First-principles data

Task: estimate the r2SCAN+rVV10 with HSE06 band edges result for C2/c Y2SiO5(10-1) on F-43m CdTe(100).
Answer: VBO (film relative to the substrate) -3.04 eV and CBO (film relative to the substrate) 2.23 eV

Q: What does r2SCAN+rVV10 with HSE06 band edges give for P-31m CaSb2O6(10-12) on 4H SiC(11-20)?
A: The VBO (film relative to the substrate) is -3.84 eV and the CBO (film relative to the substrate) is -2.18 eV.

Task: estimate the r2SCAN+rVV10 result for the tetragonal MgGeP₂(100)/tetragonal ZnSiAs₂(100) heterojunction, lattice match 3 (remark: not checked against measurements).
Answer: VBO (film relative to the substrate) -0.63 eV and CBO (film relative to the substrate) -0.28 eV

Task: estimate the HSE result for I-42d ZnGeAs2(110) on I-42d ZnGeP2(110) (remark: not checked against measurements).
Answer: VBO (film relative to the substrate) 0.46 eV and CBO (film relative to the substrate) -0.37 eV